YIn5N6 [No. 164]
functional: LDA
remark: without LO-TO splitting
maximum zone-center phonon frequency (no LO-TO splitting): 591 cm⁻¹

In3O4Br [No. 123]
functional: SevenNet-l3i5 (machine-learned potential)
atomic volume: 16.4 A^3/atom

TaTiN2 [No. 174]
functional: PET-OMat-S (machine-learned potential)
atomic volume: 11.1 A^3/atom

Fe2GaP [No. 4], +4.5% biaxial strain in the (001) plane
functional: PBEsol
unit cell dimension a: 4.707 angstrom
lattice constant b: 4.691 angstrom
unit-cell edge length c: 4.349 angstrom
volumetric mass density: 7.360 g/cc
mean nearest-neighbour (NN) spacing: 2.245 angstrom
minimum first-shell distance around Ga: 2.389 angstrom